Simulation summary

Formula & Symmetry & System & Theory & Remark & Result \\
\hline
SnGe & Cm & Bi at the Ge position (Bi(Ge)) (site 4 of 4), 1 of 16 replaced & HSE06 & - & density of electronic states g(E) within roughly 0.4 eV on either side of the Fermi level 0.155 states/eV per atom \\
Cd3Se2Te(010) & Cc & t_film = 11.4 Å & HISS & - & E_vac − E_CBM 4.06 eV \\
InGaP2(010) & Cm & t_film = 6.0 Å & PBEsol+D3(BJ) & - & ionization energy 5.27 eV \\
Cd2Zn3S2Se3(11-20) & R3m & t_film = 6.0 Å & r2SCAN+D4 & - & ionization energy 5.98 eV \\
LaSc3O6 & R3 & neutral La-site vacancy (V(La)), 40-atom host supercell, chemical potentials taken from the elemental phases & MACE-MPA-0 (machine-learned potential) & - & energy of formation 10.21 eV \\
BaAl4S7 & Pmn21 & P substituting for S (site 3 of 4), 1 in 14 & LDA & doubtful & theoretical largest energy gap near the Fermi level 1.904 eV \\
Nb4ZnSi & P4/mcc & In at the Si position (In(Si)), 1 of 4 replaced & r²SCAN & - & energy of substitution 3.13 eV \\
Zr4Co3NiBi4 & P-43m & - & PBEsol & - & theoretical band gap E_g 0.00 eV \\
Mg2YPd & Cmcm & (001) surface, 16.5 Å film & r²SCAN & - & surface formation energy 1.00 J/m^2 \\
Zr4CO & Pnc2 & neutral C-site vacancy (V(C)), 24-atom host supercell, chemical potentials taken from the elemental phases & SevenNet-l3i5 (machine-learned potential) & - & energy of formation 1.58 eV \\
Sn3SeTe2 & P-3m1 & Cl at the Se position (Cl(Se)), 1 of 4 replaced & PBEsol & doubtful & energy of substitution 0.16 eV \\
Hf2Zr4TiN7 & Cm & neutral Zr-site vacancy (V(Zr)) (site 4 of 4), 42-atom host supercell, chemical potentials taken from the elemental phases & HSE06 & doubtful: it includes the strain energy of another functional's geometry & energy of formation 2.68 eV \\
ZrAuIn & P-62m & - & r2SCAN+SOC & - & density of electronic states g(E) within roughly 0.2 eV on either side of the Fermi level 0.456 states/eV per atom \\
YbAuIn2(001) & Cmcm & t_film = 7.5 Å & HSE06 & doubtful: it includes the strain energy of another functional's geometry & surface formation energy 0.94 J/m^2 \\
Ta3V2Si & Cmmm & - & PET-OMat-S (machine-learned potential) & - & shear sound speed (polycrystalline) 1.974 km s⁻¹; Debye temperature derived from elastic moduli 264.9 K \\
MnMoP2 & P63/mmc & neutral Mo-site vacancy (V(Mo)), 32 atoms per supercell & r²SCAN & doubtful & density of electronic states g(E) within roughly 0.4 eV on either side of the Fermi level 0.484 states/eV per atom; spin polarization P close to the Fermi level -36.30 %; total spin magnetic moment of the cell 19.5 Bohr magnetons; max. atomic spin moment m_s 2.738 Bohr magnetons \\